Calculated properties

| Formula | Space group | Theory | Result |
|---|---|---|---|
| La5Si3P | P63/mcm | r2SCAN | permittivity at 633 nm (ε1) 10; permittivity at 633 nm (ε2) 15 |
| TlSrF3 | R3c, no. 161 | r2SCAN + spin-orbit coupling | valence spin splitting 1 meV; conduction spin splitting 4 meV; conduction spin splitting coefficient α 0.09 eV Å |
| Ca4Al3Sn | Pmm2, no. 25 | r2SCAN | field gradient Vzz (Sn) -4.69 ×10²¹ V/m²; field gradient's asymmetry (Sn) 0.36 |
| BaPuV2O8 | C2/m, no. 12 | r2SCAN shifted to the HSE06 gap | refractive index at long wavelengths 1.90; electronic permittivity 3.62; refractive index at 589 nm 1.95; birefringence at long wavelengths 0.070; birefringence at 589 nm 0.070; Abbe number 28 |